Calculated properties

Within ωB97M-V/SMD//B3LYP-D4 with 12 explicit outer waters, the electrode reaction [WF5(H2O)](aq) + e⁻ → [WF5(H2O)]⁻(aq) (remark: the method's mean absolute error on like measurements is 0.19 V; a species often fell apart among outer waters) is found to have a standard half-cell reduction potential versus SHE of -0.01 V. Within r2SCAN with a full core hole, an O atom (neighbours Ga at 1.78 Å (which has 3 O), Zn at 1.94 Å (4 O), Zn at 2.05 Å (4 O); 2.56 Å from the defect) at an O vacancy (charge +2; the missing O was bonded to 1 Ga and 2 Zn; nearest metals Zn at 2.1 Å, Zn at 2.1 Å, Ga at 2.5 Å, Zn at 2.9 Å and Zn at 3.3 Å) in amorphous Ga-Zn-O with Ga:Zn = 1:2 (remark: such values missed their lab check; a learned potential made the glass; includes a lasting rearrangement of the glass) is found to have a defect-induced shift of the same atom's O K-edge onset of -0.75 eV and an O K-edge absorption centroid shift relative to the same atom without the defect of -0.33 eV. Within DFT (r2SCAN), an O atom (bonded to 2 In and 1 Ga; 2.86 Å from the defect) at an O vacancy holding one H (charge -1; as H on metal; the missing O was bonded to 3 In; nearest metals In at 1.9 Å, In at 2.0 Å, In at 2.4 Å, In at 3.0 Å and Ga at 3.5 Å) in amorphous InGaZnO_x (In/Ga/Zn molar ratio 3/2/1) (remark: not checked against measurements; a learned potential made the glass; metals trap two of the electrons, and in HSE06 such forms are almost never as stable as charge +1; without the cell's charged background, about 0.2 eV higher per unit of positive charge; with the core hole its sign may differ) is found to have an initial-state O 1s core-level binding energy shift relative to the O average in the defect-free film of -0.34 eV and an initial-state O 1s core-level binding energy shift relative to the same atom in the defect-free structure of -0.17 eV. the reaction SiH2I2* → SiH2I* + I* on Ru/Si-terminated CsCl-type RuSi(110) precovered with 6.2 CO per nm² (0.97 nm² cell) was studied in rev-vdW-DF2 (remark: not checked against measurements; it may split as it lands), where its energy change of the surface reaction, each species adsorbed on its own equals -0.98 eV. the aqueous cleavage of the Si-O bond of Si(OH)3-OSi(OH)3 (a cluster model of SiO2) by H3PO4 with H3O⁺ (3 further explicit waters, etchant at 1 mol/L, its parts already together, associative path) was studied in r2SCAN-D4/SMD//B3LYP-D4 (remark: this method missed its lab check), where its G_rel of the reactant complex (RC) at 25 °C, with the infinitely separated reactants set to zero equals 8.2 kJ mol⁻¹, its free energy of TS1 (Si–O formation with H transfer) relative to the isolated reactants at 25 °C equals 59.0 kJ mol⁻¹, its ΔG of the adduct intermediate with respect to the separate reactants at 25 °C equals 35.2 kJ mol⁻¹, its Gibbs energy change from the separated reactants to transition state 2 (Si–O bond scission accompanied by 2 hydrogen transfers) at 25 °C equals 60.7 kJ mol⁻¹ and its product-complex free energy at 25 °C, referenced to the free reactants equals 27.7 kJ mol⁻¹. A Zn atom (bonded to 4 O; 3.51 Å from the defect) at interstitial H (charge +1; as a hydroxyl; nearest metals Zn at 2.2 Å, Zn at 2.4 Å, Zn at 2.4 Å, Zn at 2.7 Å and In at 2.7 Å) in amorphous In-Zn-O with In:Zn = 1:5 was studied in HSE06 on r2SCAN geometries (remark: such values missed their lab check; a learned potential made the glass; includes a lasting rearrangement of the glass), where its ⁶⁷Zn NMR quadrupolar coupling parameter C_Q equals 12.2 MHz. Within HSE06 on r2SCAN geometries, the Si recoil in Si2N2O (sinoite structure, axes c < b < a, bonded to 3 N and 1 O, 200-atom cell at 0 K, kicked along [-1 -0.34 0.94], 36° from pointing at a bonded neighbour, on a line that passes 0.9 Å from the N atom 3.8 Å ahead, one trajectory after a recoil of 32.6 eV) (remark: not checked against measurements) is found to have a max. PE over trajectory frames (perfect lattice taken as zero) of 27.00 eV. Within DFT (PBEsol), a random distribution of Ge on the Ir sublattice of Ir (Fm-3m) (5.8 per 100 lattice sites) is found to have an RMS atomic displacement from lattice sites of 0.03 angstrom and a maximum principal strain relative to the perfect crystal at equal volume, in any cell, ±2 percentage points of 0.1 %. Within r2SCAN ΔSCF on HSE06 geometries, an Al atom (bonded to 4 O at 1.73 to 1.86 Å; 1.9 Å from the defect's centre; 0.2 Å into the amorphous InGa3Zn2O8 from the interface) at N on O's site with added H (charge +4; spin moment 2 μB; 0.4 Å into the amorphous InGa3Zn2O8 from the interface) in a stack of a-Al2O3-coated a-InGa3Zn2O8 (remark: atoms' shifts narrowly missed their lab check; one small model of the interface; the mean of any spin-split line; includes a wider rearrangement of the stack; an unsure alignment; the frozen core made Al's shifts 12% off in test molecules; includes this model's interface dipole) is found to have an Al 2p BE shift (reference: mean peak position inside the amorphous Al2O3, defect absent) of 0.22 eV. the ligand-exchange pathway from RuH2(O)F2 + SiH4 to RuH3(O)F + SiH3F in the gas phase was studied in PW6B95-D3(BJ)//ωB97X-D3(BJ) (remark: not checked against measurements; a species has a lower, rearranged form), where its ΔHr(T = 298 K) equals -151.9 kJ mol⁻¹. the gas-phase dissociative ionization e⁻ + NbEtCl4 → NbCl4⁺ + C2H5 + 2 e⁻ was studied in CCSD(T)//ωB97X-D3(BJ) (remark: not checked against measurements; some of this molecule's thresholds have a large triples correction), where its 0 K thermochemical limit for the reaction equals 9.38 eV. gaseous Rh(NMe2)3 (name: tris(dimethylamido)rhodium) was studied in binary-encounter-Bethe (BEB) theory on G0W0 levels//ωB97X-D3(BJ) (remark: not checked against measurements), where its total electron-impact ionization cross section at 50 eV equals 33.6 Å², its total electron-impact ionization cross section at 70 eV equals 35.2 Å², its total electron-impact ionization cross section at 100 eV equals 34.1 Å², its total electron-impact ionization cross section at 200 eV equals 27.0 Å², its total electron-impact ionization cross section at 500 eV equals 15.9 Å² and its total electron-impact ionization cross section at 1000 eV equals 9.61 Å². Within DFT (r2SCAN), an O atom (bonded to 4 Zn; 2.29 Å from the defect) at an O vacancy holding one H (charge +1; as H on metal; the missing O was bonded to 1 Ga and 3 Zn; nearest metals Ga at 1.7 Å, Zn at 2.0 Å, Zn at 2.3 Å, Zn at 2.4 Å and Zn at 3.4 Å) in amorphous Ga-Zn-O with Ga:Zn = 1:5 (remark: not checked against measurements; a learned potential made the glass; without the cell's charged background, about 0.2 eV higher per unit of positive charge; with the core hole its sign may differ) is found to have an initial-state O 1s core-level binding energy shift relative to the O average in the defect-free film of 0.34 eV and an initial-state O 1s core-level binding energy shift relative to the same atom in the defect-free structure of 0.70 eV. Within r2SCAN+rVV10//rev-vdW-DF2, HCOOH* → HCOO* + H* on ethylbenzene-precovered Ru(10-15) (1.8 molecules/nm²) (1.69 nm² cell, PhEt: ethylbenzene) (remark: not checked against measurements; an adsorbed state may be short-lived) is found to have an energy change of the surface reaction, each species adsorbed on its own of -1.64 eV. Within rev-vdW-DF2, cleavage of hydrogen from surface-bound CH3CH2CH2, with CH3CHCH2 and H both staying adsorbed, on NiAl(100) terminated by aluminum (remark: this method missed its lab check; the barrier may be too low, as DFT didn't follow the whole path) is found to have a reaction barrier measured from the adsorbed reactant of 0.91 eV. An O atom (bonded to 2 In and 2 Zn; 3.15 Å from the defect) (the higher in shift of 2 such) at an O vacancy holding one H (charge -1; as H on metal; the missing O was bonded to 2 In and 1 Zn; nearest metals Zn at 1.9 Å, In at 2.1 Å, In at 2.2 Å, Zn at 2.6 Å and Zn at 2.9 Å) in amorphous In-Zn oxide (In:Zn = 1:3) was studied in DFT (r2SCAN) (remark: not checked against measurements; a learned potential made the glass; it may ionize in a larger cell; metals trap two of the electrons, and in HSE06 such forms are almost never as stable as charge +1; without the cell's charged background, about 0.2 eV higher per unit of positive charge; with the core hole its sign may differ), where its initial-state O 1s core-level binding energy shift relative to the O average in the defect-free film equals 0.26 eV and its initial-state O 1s core-level binding energy shift relative to the same atom in the defect-free structure equals 0.04 eV. The reaction O-H* + VO(OiPr)3 → O-VO(OiPr)2* + iPrOH (first ligand exchange) on hydroxylated (-111) surface of monoclinic HfO2, bearing 2.3 terminal and 2.3 bridging OH groups per square nanometre (1.31 nm² cell) was studied in ωB97M-V//r2SCAN+rVV10 (remark: r2SCAN+rVV10 missed its lab check on barriers), where its activation barrier relative to the adsorbed state equals 0.56 eV and its apparent activation energy (TS relative to the separated reactants) equals -2.22 eV. Within HISS, a regular As-As bond near the interface of Al2O3 on As-terminated GaAs(001) (1.0 Å into the GaAs from interface 1, the upper As-terminated (001) face of GaAs against Al2O3, at a site bonded to 1 As + 2 Ga) (remark: one site in one model; one charge is only metastable; the same calculation in HSE06 missed its lab check) is found to have an ε(0/-1) − E_VBM, GaAs of 1.72 eV. gaseous V(NCO)4 (name: tetrakis(isocyanato)vanadium) was studied in r2SCAN-D4//ωB97X-D3(BJ) (remark: not checked against measurements), where its vertical ionisation energy (VIE) equals 8.18 eV, its ionization energy (adiabatic) equals 7.99 eV, its VEA equals 3.09 eV, its electron affinity (adiabatic) equals 3.58 eV and its vertical detachment energy (VDE) of the anion equals 4.10 eV. β-Si3N4(10-10) bearing 4.5 NH2 and 4.5 NH per nm², following the adsorption of 1.5 HCl per nm² (1.32 nm² cell) was studied in HSE06//r2SCAN+rVV10, where its energy of the highest occupied electronic state in the slab's upper half, with the vacuum level at zero equals -6.05 eV and its vacuum-referenced CBM projected on the upper half of the slab equals -1.36 eV. Pb on Zr's site in monoclinic ZrO2 (P21/c) (charge -1, spin 1/2, about C1 symmetry, nucleus: O with 3 Zr at 2.13 to 2.23 Å and 1 Pb at 2.38 Å, 2.38 Å from the atom with the most spin) was studied in hybrid DFT (HSE06) (remark: this charge is never the stable one), where its l = 1 component of the spin population in the atom's PAW sphere equals 0.054 electrons. An interstitial gallium atom in rhombohedral LaAlO3 (R-3c) (in the lowest form on its migration path) was studied in hybrid DFT (HSE06) (remark: rough, as the host's stress is far from linear; a rival form or path lies close; not checked against measurements), where its relaxation volume at charge +1, Fermi level at the top of the valence band equals 23.0 Å^3 and its Ω_rel for q = +1 with EF at the conduction-band minimum equals 21.5 Å^3. Within BEEF-vdW on rev-vdW-DF2 geometries, an ordered monolayer of the thiol C12H26S (R-SH → RS* + ½ H2, R = dodecyl) on clean niobium (110) surface (3.72 molecules per nm², 2 per cell) (remark: this kind of calculation missed its lab check; such changes were mostly too negative) is found to have a work-function modification Δϕ due to the coating of -1.79 eV. Within DFT (r2SCAN), tantalum-vacancy-assisted migration of tantalum-site platinum in θ-TaN (path: the lowest for long-range travel within one plane) (remark: not checked against measurements) is found to have a minimum eigenvalue of ΔPij = Pij(saddle) − ⟨Pij(ground state)⟩, averaged over orientations, P being the elastic dipole tensor (positive for expansion) of 0.9 eV, a ΔP2 (ΔP1 ≤ ΔP2 ≤ ΔP3), principal values of the saddle-point elastic dipole minus the orientation-averaged ground-state dipole, positive = expansive of 2.4 eV and a ΔP_max, largest principal elastic dipole of the transition state after subtracting the orientation-averaged ground-state dipole (positive for dilatation of the crystal) of 14.2 eV.